DFT results

## AlSc$_{2}$Zn in P4/mmm, #123
HSE12 results
remark: without LO-TO splitting
ω$_{max}$(Γ): 281 cm-1

## CSe$_{2}$ in P4$_{2}$/mnm, #136, at 1.5 GPa
r2SCAN0 results
calculated band-gap energy: 3.18 eV